reaction RuCp2* → Ru(cyclo[CCHCHCHCH])(Cp)* + H* on Ru(0001) precovered with 7.5 NH per nm², A = 1.59 nm² | harmonic transition-state theory on RPBE//rev-vdW-DF2 (remark: may be too fast, as any rise to the separated fragments isn't counted; the reactant is unbound in this method, so this means little) | log₁₀ of the forward rate constant k_f (s⁻¹) at 200 °C 1.3 | log₁₀ of the forward rate constant k_f (s⁻¹) at 300 °C 3.3 | log₁₀ of the forward rate constant k_f (s⁻¹) at 400 °C 4.7
H-transfer step from adsorbed CH3CHCH to the Mo(111) surface, CH3CHCH* → CH3CCH* + H* | harmonic transition-state theory on RPBE//rev-vdW-DF2 | log₁₀ of the forward rate constant k_f (s⁻¹) at 200 °C 7.3 | log₁₀ of the forward rate constant k_f (s⁻¹) at 300 °C 8.4 | log₁₀ of the forward rate constant k_f (s⁻¹) at 400 °C 9.1 | log10 of the backward rate constant in site⁻¹ s⁻¹ at 300 °C and unit coverages 3.9